Computed values

With HSE06 ΔSCF on r2SCAN+rVV10 geometries, we obtain for a surface O atom (bonded to 3 La, and to Hf of the adsorbate; 0.5 Å above the adsorbate-free surface's top heavy atom) beside intact adsorbed HfCp(NMe2)3 on adsorbate-free hexagonal La2O3(0001) (θ = 0.83 nm⁻²) (remark: its lab check passed, but had no case like this; the substrate's O line converged slowly; a little less sure, as it converged slowly) a ΔBE(O 1s) vs. the substrate peak of 0.77 eV.
Calculations on an O atom (bonded to 1 Al at 1.88 Å and 2 Ge at 1.91 to 1.92 Å; 4.2 Å from the defect's centre; 0.6 Å into the amorphous Al2O3 from the interface) at a Ge dangling bond (backed by three Ge) with N in place of the Ge (charge -1; spin moment 1 μB; 1.2 Å into the Ge from the interface) in a stack of Al2O3 on (001)-oriented Ge with HSE06 ΔSCF (remark: atoms' shifts narrowly missed their lab check; one small model of the interface; the mean of any spin-split line) yield a defect-induced shift in the O 1s binding energy of the same atom of -0.31 eV.
With PBEsol ΔSCF on HSE06 geometries, we obtain for an O atom (bonded to 1 Hf at 2.07 Å and 3 In at 2.15 to 2.41 Å; bonded to the added Hf; 2.4 Å into the bixbyite In2O3 from the interface) at Hf on In's site with added H (charge +2; 3.6 Å into the bixbyite In2O3 from the interface) in a stack of a-Al2O3 on bixbyite-type In2O3(001) (remark: atoms' shifts narrowly missed their lab check; one small model of the interface) a defect-induced shift in the O 1s binding energy of the same atom of 0.79 eV, an O 1s chemical shift due to initial-state effects, relative to the same atom in the defect-free system of 0.74 eV and an O 1s chemical shift due to final-state effects, relative to the same atom in the defect-free system of 0.05 eV.
With r2SCAN ΔSCF on HSE06+D3(BJ) geometries, we obtain for an O atom (bonded to 1 H at 0.96 Å and 2 Hf at 2.07 to 2.19 Å; 2.6 Å from the defect's centre; 1.6 Å into the amorphous HfO2 from the interface) at interstitial H (charge -1; 1.2 Å into the amorphous HfO2 from the interface) in a stack of amorphous HfO2 on single-layer WSe2 (remark: atoms' shifts narrowly missed their lab check; one small model of the interface) a defect-induced shift in the O 1s binding energy of the same atom of -0.52 eV.
With r2SCAN ΔSCF, we obtain for an O atom (neighbours In at 2.10 Å (which has 5 O), In at 2.18 Å (5 O), In at 2.35 Å (5 O), In at 2.38 Å (5 O); 2.6 Å from the defect) at an O vacancy holding two H (charge 0; as two H on metals; the missing O was bonded to 4 In; nearest metals In at 2.2 Å, In at 2.2 Å, In at 2.2 Å, In at 2.4 Å and In at 3.7 Å) in amorphous In-Ga oxide (In:Ga = 3:1) (remark: not checked against measurements; a learned potential made the glass) an O 1s core-level shift (CLS) from the mean O binding energy in the pristine film of -0.10 eV.
With r2SCAN ΔSCF, we obtain for an O atom (neighbours Zn at 1.98 Å (which has 5 O), In at 2.14 Å (6 O), In at 2.22 Å (4 O), In at 2.35 Å (6 O); 3.53 Å from the defect) at an O vacancy (charge 0; the missing O was bonded to 1 In, 1 Ga and 1 Zn; nearest metals In at 1.8 Å, Ga at 2.0 Å, Zn at 2.2 Å, In at 3.3 Å and In at 3.5 Å) in amorphous 2:3:1 indium-gallium-zinc oxide (remark: not checked against measurements; a learned potential made the glass; includes a lasting rearrangement of the glass) an O 1s core-level shift (CLS) from the mean O binding energy in the pristine film of -0.46 eV.
With HSE06 ΔSCF on r2SCAN geometries, we obtain for an O atom (of a hydroxyl; neighbours Ga at 1.89 Å (which has 4 O), Ga at 1.89 Å (3 O); H at 0.973 Å; 0.97 Å from the defect) at an O vacancy holding two H (charge +2; as one H on metal and a hydroxyl; the missing O was bonded to 3 Ga; nearest metals Ga at 1.8 Å, Ga at 2.0 Å, Ga at 2.2 Å, Ga at 3.1 Å and Zn at 3.6 Å) in amorphous Ga-Zn-O with Ga:Zn = 5:1 (remark: a learned potential made the glass; without the cell's charged background, about 0.2 eV higher per unit of positive charge) an O 1s core-level shift (CLS) from the mean O binding energy in the pristine film of 2.14 eV.
Calculations on an O atom (bonded to 3 Zn at 1.94 to 2.08 Å and 1 In at 2.21 Å; 4.9 Å from the defect's centre; 3.3 Å into the amorphous InGaZn4O7 from the interface) at an O vacancy with added N (charge +2; spin moment 1 μB; 0.6 Å into the amorphous HfO2 from the interface) in a stack of a-HfO2/a-InGaZn4O7 stack with PBEsol ΔSCF on HSE06 geometries (remark: atoms' shifts narrowly missed their lab check; one small model of the interface; the mean of any spin-split line; includes a wider rearrangement of the stack) yield a defect-induced shift in the O 1s binding energy of the same atom of 0.49 eV.
Calculations on an O atom (neighbours In at 2.12 Å (which has 5 O), Ga at 2.12 Å (5 O), In at 2.24 Å (5 O), In at 2.29 Å (6 O); 2.77 Å from the defect) at interstitial H (charge -1; as H on metal; nearest metals In at 1.8 Å, In at 2.6 Å, In at 2.9 Å, In at 3.0 Å and In at 3.1 Å) in amorphous 10:1:1 indium-gallium-zinc oxide with HSE06 ΔSCF on r2SCAN geometries (remark: not checked against measurements; a learned potential made the glass; the structure isn't a minimum in HSE06; usually not the lowest form at this charge; without the cell's charged background, about 0.2 eV higher per unit of positive charge) yield an O 1s core-level shift (CLS) from the mean O binding energy in the pristine film of 0.25 eV.
With HSE06 ΔSCF, we obtain for an O atom (bonded to 1 O at 1.46 Å and 2 Hf at 2.19 to 2.32 Å; 2.7 Å from the defect's centre; 3.9 Å into the amorphous HfO2 from the interface) at interstitial O (charge 0; 2.8 Å into the amorphous HfO2 from the interface) in a stack of amorphous HfO2 on amorphous In3GaZn2O8 (remark: atoms' shifts narrowly missed their lab check; one small model of the interface; includes a wider rearrangement of the stack; atoms move off their sites) a core-level shift (CLS) of O 1s from its mean binding energy inside the pristine (defect-free) amorphous HfO2 of 2.41 eV.
Calculations on an O atom (neighbours Zn at 2.00 Å (which has 4 O), In at 2.05 Å (5 O), In at 2.13 Å (6 O), Zn at 2.18 Å (5 O)) in amorphous 2:1:3 indium-gallium-zinc oxide (defect-free quenched configuration #6) with LAK ΔSCF on r2SCAN geometries (remark: not checked against measurements; a learned potential made the glass) yield an O 1s core-level shift (CLS) from the mean O binding energy in the pristine film of -0.31 eV.
Calculations on an O atom (neighbours Ga at 1.90 Å (which has 5 O), Zn at 1.91 Å (3 O), Zn at 2.08 Å (5 O), In at 2.63 Å (7 O); 2.97 Å from the defect) at interstitial H (charge -1; as H on metal; nearest metals Zn at 1.6 Å, Zn at 1.8 Å, Ga at 2.5 Å, Zn at 3.1 Å and In at 3.2 Å) in amorphous 1:3:6 indium-gallium-zinc oxide with HSE06 ΔSCF on r2SCAN geometries (remark: not checked against measurements; a learned potential made the glass; usually not the lowest form at this charge; without the cell's charged background, about 0.2 eV higher per unit of positive charge) yield an O 1s core-level shift (CLS) from the mean O binding energy in the pristine film of -0.82 eV.